With MACE-MPA-0 (machine-learned potential), we obtain for Ca₃Cu₂O₄Cl₂ (No. 139) ((001)-plane biaxial strain: -1%) an energy difference ΔE with respect to the unstrained lattice of 2.302 meV atom⁻¹ and an avg. in-plane stress (+ = tension) of -2.482 GPa.
Calculations on Au₂PbP₂ (No. 63) ((001)-plane biaxial strain: -0.75%) with PET-OMAD-S (machine-learned potential) yield an energy difference ΔE with respect to the unstrained lattice of 1.325 meV atom⁻¹ and an avg. in-plane stress (+ = tension) of -1.376 GPa.
With PBEsol, we obtain for BaCaTi₂O₆ (No. 123) ((001)-plane biaxial strain: -1.5%) (remark: doubtful) an energy difference ΔE with respect to the unstrained lattice of 7.104 meV atom⁻¹.
Calculations on θ-tantalum nitride (No. 187) (uniaxial strain ∥ [1-100]: +1.6%) with MACE-MPA-0 (machine-learned potential) yield an energy difference ΔE with respect to the unstrained lattice of 4.554 meV atom⁻¹ and a uniaxial stress (+ tensile, − compressive) of 8.517 GPa.
Calculations on scandium aluminate (No. 146) ((0001)-plane biaxial strain: -1.5%) with rigid-ion Morse (force field) yield an energy difference ΔE with respect to the unstrained lattice of 6.561 meV atom⁻¹ and an avg. in-plane stress (+ = tension) of -7.048 GPa.
With GFN1-xTB (tight binding), we obtain for GeSi₂N₄ (No. 160) (uniaxial strain ∥ [1-100]: +1.2%) an energy difference ΔE with respect to the unstrained lattice of 1.723 meV atom⁻¹ and a uniaxial stress (+ tensile, − compressive) of 4.776 GPa.
With Vashishta (force field), we obtain for 3C-SiC (F-43m) (-1.5% biaxial strain in the (110) plane) an energy difference ΔE with respect to the unstrained lattice of 6.627 meV atom⁻¹ and an avg. in-plane stress (+ = tension) of -6.916 GPa.
With PBEsol, we obtain for CoWP (No. 62) (uniaxial ε_[010] = +3%, ε⊥ = 0) (remark: doubtful) an energy difference ΔE with respect to the unstrained lattice of 12.85 meV atom⁻¹.
Calculations on hexagonal lanthanum oxide (No. 164) ((0001)-plane biaxial strain: -3%) with revPBE yield an energy difference ΔE with respect to the unstrained lattice of 21.94 meV atom⁻¹ and an avg. in-plane stress (+ = tension) of -7.157 GPa.
Calculations on HZO (No. 12) ((010)-plane biaxial strain: -0.5%) with MACE-MPA-0 (machine-learned potential) yield an energy difference ΔE with respect to the unstrained lattice of 0.640 meV atom⁻¹ and an avg. in-plane stress (+ = tension) of -1.845 GPa.
With PBEsol, we obtain for Sc₂InGaO₆ (No. 146) ((0001)-plane biaxial strain: +0.5%) an energy difference ΔE with respect to the unstrained lattice of 0.528 meV atom⁻¹ and an avg. in-plane stress (+ = tension) of 1.736 GPa.
With PET-MAD-S 1.6 (machine-learned potential), we obtain for ZrTiO4 (Cmmm) (+1% biaxial strain in the (001) plane) an energy difference ΔE with respect to the unstrained lattice of 2.565 meV atom⁻¹ and an avg. in-plane stress (+ = tension) of 3.492 GPa.